Calculated properties

compound; space group; system; functional; remark; isotropic hyperfine parameter a for ¹⁷O [MHz]; anisotropic ¹⁷O hyperfine coupling constant b (A∥ = a + 2b) [MHz]; e²qQ/h for ¹⁷O [MHz]; integrated spin magnetization in the atom's Voronoi volume [electrons]
monoclinic HfO2; P21/c; Ir on Hf's site, charge +2, spin 3/2, about C1 symmetry, nucleus: O with 1 Ir at 1.93 Å and 2 Hf at 2.13 Å, 1.93 Å from the atom with the most spin; PBEsol on HSE06 geometries; the ground state is unsure; -3.11; -6.04; -4.77; 0.145
α-aluminum oxide; R-3c; Ta interstitial, charge -1, spin 1, about C1 symmetry, nucleus: O with 4 Al at 1.78 to 1.90 Å, part of the defect, 2.94 Å from the atom with the most spin; PBEsol on HSE06 geometries; "this charge is never the stable one; the ground state is unsure"; -10.4; -2.85; -1.85; 0.053